Calculated properties

PET-OMAD-S (machine-learned potential) gives tetragonal RuIrLa₄Ca₄ in No. 139 (remark: doubtful: the cell and its end members may not have kept one structure) an excess enthalpy over a mechanical mixture of P4/mmm Ca₂La₂Ru and P4/mmm Ca₂La₂Ir of -0.749 meV per atom.